Simulation summary

Compound; Symmetry; System; Functional; Remark; Result
ordered CdS0.5Se0.5; R-3m, no. 166; -; LDA (VWN); doubtful; N(E) within ~0.2 eV of EF 0.155 states/eV per atom
Ag2ClI; R-3m; -; GFN1-xTB (tight binding); -; bulk modulus 55 GPa
Sn4ZnSe5; I4/mmm; at 6 GPa; PBE; -; calculated electronic band gap 0.0 eV
Hf2N (dihafnium nitride); P4_2/mnm, no. 136; -2.4% isotropic strain within the (110) plane; PET-OMat-S (machine-learned potential); -; "E_strained − E_unstrained 22.14 meV/atom; mean in-plane stress σ∥ (positive = tensile) -9.635 GPa"
cubic Cs3Sb; Fm-3m; -2.4% uniaxial strain along [110]; RPBE; -; average electron effective mass 0.21 m_e
FePtNi2; R-3m, no. 166; -; PBEsol; -; "unit-cell parameter a 2.607 Å; c 24.64 Å; crystallographic density Dx 12.65 g/cc; average nearest-neighbor distance ⟨dNN⟩ 2.484 Å; distance from nickel to the closest atom in its first coordination shell 2.443 Å; maximum first-shell bond length around nickel 2.651 Å"
SnSi5; P-6m2; -; r2SCAN; -; "crystallographic density Dx 3.219 g/cc; average nearest-neighbor distance ⟨dNN⟩ 2.395 Å; unit-cell parameter a 3.956 Å; c 19.73 Å; mean distance between the tin site and the 4 closest atoms 2.530 Å"
ordered Sn0.125Ge0.125Si0.75; P-42m, no. 111; 1.5 GPa; PBEsol; -; ΔV/V0 -1.778 %